DFT results

Sn2AsBr [Pmn2_1, orthorhombic] by rev-vdW-DF2 (remark: doubtful: the gap is so narrow that the bands may be inverted) -> directional harmonic mean hole mass ⟨1/mh*⟩⁻¹ 0.284 mₑ
CdPbSSe [R3m, rhombohedral] by AM05 -> directional harmonic mean hole mass ⟨1/mh*⟩⁻¹ 0.453 mₑ
WMo3S4Te4 [Pm, monoclinic], (001) biaxial strain, ε = -3% by PBE -> directional harmonic mean hole mass ⟨1/mh*⟩⁻¹ 2.780 mₑ
BiInO3 [C2/m] by PBEsol -> directional harmonic mean hole mass ⟨1/mh*⟩⁻¹ 0.925 mₑ
AlInGa2O6 [P-3m1, trigonal] by PBE -> directional harmonic mean hole mass ⟨1/mh*⟩⁻¹ 1.620 mₑ
ZrPtS4 [C2/m, monoclinic] by LDA -> directional harmonic mean hole mass ⟨1/mh*⟩⁻¹ 0.561 mₑ
CsLiCrO4 [F-43m, cubic], (111) biaxial strain, ε = +3% by PBE (remark: doubtful) -> directional harmonic mean hole mass ⟨1/mh*⟩⁻¹ 2.807 mₑ
SnHfO3 [Pm-3m, cubic] by PBE -> directional harmonic mean hole mass ⟨1/mh*⟩⁻¹ 0.381 mₑ
In7AlP7As [Pm] by PBEsol -> directional harmonic mean hole mass ⟨1/mh*⟩⁻¹ 0.140 mₑ
Ca10As5ClBr4 [R-3m, rhombohedral] by PBEsol -> directional harmonic mean hole mass ⟨1/mh*⟩⁻¹ 0.540 mₑ
YSc2InN4 [Pmm2, orthorhombic], (001) biaxial strain, ε = -1% by r²SCAN -> directional harmonic mean hole mass ⟨1/mh*⟩⁻¹ 0.464 mₑ, energy relative to the unstrained structure 3.566 meV atom⁻¹, average of the two in-plane principal stresses (tension taken as positive) -4.287 GPa
Ag2PdBr4 [P4/mmm] by PBE (remark: doubtful) -> directional harmonic mean hole mass ⟨1/mh*⟩⁻¹ 1.055 mₑ